DFT results

* Hf1 O1 Zr1 (P21/c): DFT (r2SCAN) G 105 GPa, Young modulus 263 GPa
* Ga3 Li1 P4 Sn1 (P3m1): r2SCAN+rVV10 G 27 GPa, Young modulus 70 GPa